Calculated properties

An In atom (bonded to 6 O; to 5 O without the defect; 2.70 Å from the defect) at interstitial H (charge -1; as a hydroxyl; nearest metals Zn at 2.5 Å, Ga at 2.7 Å, In at 2.7 Å, Zn at 2.7 Å and In at 2.9 Å) in amorphous In-Ga-Zn-O (In:Ga:Zn = 3:1:1) was studied in DFT (r2SCAN) (remark: not checked against measurements; a learned potential made the glass; it may ionize in a larger cell; metals trap two of the electrons, and in HSE06 such forms are almost never as stable as charge +1; without the cell's charged background, about 0.2 eV higher per unit of positive charge; with the core hole its sign may differ), where its In 1s XPS binding energy shift (initial-state approximation) referenced to the mean of all In sites in the defect-free film equals -0.14 eV and its initial-state chemical shift of the In 1s XPS binding energy from the same atom's defect-free value equals -0.09 eV. Within DFT (PBEsol), the band of the antisymmetric C-H stretch of CH3 bonded to Si (2 modes per cell) at the reacting site after the step Ga(CH3)3(g) → Ga(CH3)2* + CH3* (at two bonded surface atoms (bare Si and bare Si)) on Si(110) covered with hydrogen except at the reacting site (1.3 nm² cell) (remark: the product may have lower forms) is found to have an avg. bond length (stretching bonds) of 1.104 Å. O_N–Mn_Ga in wurtzite GaN [P63mc] (charge 0, spin 5/2, about Cs symmetry, nucleus: Ga with 4 N at 1.90 to 1.96 Å, 3.2 Å from the atom with the most spin) was studied in hybrid DFT (HSE06) (remark: the isotropic part lacks core polarization), where its A_iso(⁶⁹Ga) equals 8.32 MHz and its ⁶⁹Ga anisotropic hyperfine parameter b (A∥ = a + 2b) equals 0.68 MHz. tin-doped diamond (Fd-3m, 3.12% of C sites substituted, 5.5×10²¹ cm⁻³) (periodic array of neutral dopants, at the undoped r2SCAN lattice, no spin-orbit coupling) was studied in HSE06 on r²SCAN geometries (remark: not checked against measurements), where its energy shift upon doping of the lowest component of the split valence band maximum equals -1.535 eV, its SW of the lowest VBM sublevel equals 29 %, its doping-induced shift of the second-lowest sublevel of the split valence band edge equals 0.773 eV and its VBM spectral weight (second split component from the bottom) equals 62 %.